With DFT (PBEsol), we obtain for the lead cadmium telluride PbCdTe2 [P3m1] (remark: without LO-TO splitting) a top zone-centre optical mode of 145 cm^-1.
With PET-MAD-S 1.6 (machine-learned potential), we obtain for the Be-Hf compound Be2Hf [P6/mmm] (+2.25% [11-20] uniaxial strain, lateral dimensions fixed) (remark: without LO-TO splitting) a top zone-centre optical mode of 583 cm^-1.